Calculated properties

| Crystal | Symmetry | Method | Result |
|---|---|---|---|
| Y2Bi | #129 | r2SCAN+rVV10 | 4d orbital population per Y atom (occupied states) 2.1; centre of gravity of the occupied Y 4d states with respect to the Fermi energy -1.68 eV; 6s orbital population per Bi atom (occupied states) 1.6; centre of gravity of the occupied Bi 6s states with respect to the Fermi energy -11.48 eV; 6p orbital population per Bi atom (occupied states) 3.8; centre of gravity of the occupied Bi 6p states with respect to the Fermi energy -3.13 eV |
| AgGa9Al2 | #12 | r²SCAN | 3p orbital population per Al atom (occupied states) 1.9; centre of gravity of the occupied Al 3p states with respect to the Fermi energy -4.14 eV |
| EuBi2 | #141 | r2SCAN+rVV10 | 5d orbital population per Eu atom (occupied states) 1.7; 4f orbital population per Eu atom (occupied states) 6.8; centre of gravity of the occupied Eu 4f states with respect to the Fermi energy -0.49 eV; 6s orbital population per Bi atom (occupied states) 1.7; centre of gravity of the occupied Bi 6s states with respect to the Fermi energy -10.92 eV; 6p orbital population per Bi atom (occupied states) 3.2 |
| NaAg2CrBr6 | #146 | r2SCAN+U+rVV10 | 4d orbital population per Ag atom (occupied states) 9.9; mean energy of the filled silver 4d states measured from the valence band edge -2.10 eV; 3d orbital population per Cr atom (occupied states) 4.5; mean energy of the filled chromium 3d states measured from the valence band edge -2.88 eV; 4p orbital population per Br atom (occupied states) 5.5; mean energy of the filled bromine 4p states measured from the valence band edge -2.50 eV |
| SmIr2Ge2 | #129 | r²SCAN | 4p orbital population per Ge atom (occupied states) 2.8; centre of gravity of the occupied Ge 4p states with respect to the Fermi energy -4.10 eV |
| Ag5NiBr8 | #71 | r2SCAN+U+rVV10 | 4d orbital population per Ag atom (occupied states) 9.9; centre of gravity of the occupied Ag 4d states with respect to the Fermi energy -2.79 eV; 3d orbital population per Ni atom (occupied states) 8.3; centre of gravity of the occupied Ni 3d states with respect to the Fermi energy -4.38 eV; 4p orbital population per Br atom (occupied states) 5.5; centre of gravity of the occupied Br 4p states with respect to the Fermi energy -2.88 eV |
| Ag2ZnCl5 | #15 | r2SCAN+rVV10 | 4d orbital population per Ag atom (occupied states) 9.7; centre of gravity of the occupied Ag 4d states with respect to the Fermi energy -2.57 eV; 3d orbital population per Zn atom (occupied states) 10; centre of gravity of the occupied Zn 3d states with respect to the Fermi energy -5.88 eV; 3p orbital population per Cl atom (occupied states) 5.6; centre of gravity of the occupied Cl 3p states with respect to the Fermi energy -2.54 eV |
| Hf2ZrBi | P4/mmm | r²SCAN | 5d orbital population per Hf atom (occupied states) 3.0; centre of gravity of the occupied Hf 5d states with respect to the Fermi energy -1.57 eV; 4d orbital population per Zr atom (occupied states) 3.2; centre of gravity of the occupied Zr 4d states with respect to the Fermi energy -1.17 eV; 6s orbital population per Bi atom (occupied states) 1.6; centre of gravity of the occupied Bi 6s states with respect to the Fermi energy -11.78 eV |